DFT results

Calculations on RhRu₃Zr₄ [Amm2] with r²SCAN (remark: doubtful: the cell and its end members may not have kept one structure) yield an E_mix (ref. ZrRh and ZrRu, both Cmcm) of 4.558 meV/atom.